DFT results

When substitutional selenium on the tellurium site in tetragonal AgAl3As2Te2 (P-4m2) (sublattice concentration 1/8) is calculated with DFT (r2SCAN), the calculated largest energy gap near the Fermi level is 1.139 eV and the calculated ε(lowest unoccupied) − ε(highest occupied) is 1.139 eV.

When a (10-10) film of MnNi5 (about 7 Å thick ({11-20} on the underlying hexagonal axes), with Pd for the outermost Ni) is calculated with vdW-DF-cx, the net magnetization is 1.0 μB per atom.

When the (100) surface of Pd2Au6Al (C2/m) (14.1 Å film) is calculated with r2SCAN+SOC, the electron work function is 5.0 eV.

We ran HSEsol on a neutral titanium vacancy defect (site 1 of 2) in rhombohedral TiTaC (R3m) (calculated in a cell of 24 atoms) and found that its density of states N(E) averaged over approximately EF ± 0.4 eV is 0.372 states/eV per atom.

When substitutional arsenic on the germanium site in rhombohedral La2Rh3Ge (R-3m) (sublattice concentration 1/4) is calculated with DFT (PBEsol), the density of states N(E) averaged over approximately EF ± 0.4 eV is 0.545 states/eV per atom.

When substitutional antimony on the tellurium site (site 2 of 3) in triclinic SnSiTe3 (P-1) (sublattice concentration 1/18) is calculated with hybrid DFT (HSE06) (remark: doubtful: it includes the strain energy of another functional's geometry), the ΔE_sub is 1.3 eV.

When the (010) surface of orthorhombic UReB4 (Cmmm) (film thickness 9.3 Å) is calculated with N12, the electron work function is 2.9 eV.

We ran r2SCAN+SOC on substitutional hafnium on the yttrium site in rhombohedral Y2CuSe (R-3m) (sublattice concentration 1/14) and found that its density of states N(E) averaged over approximately EF ± 0.4 eV is 0.656 states/eV per atom.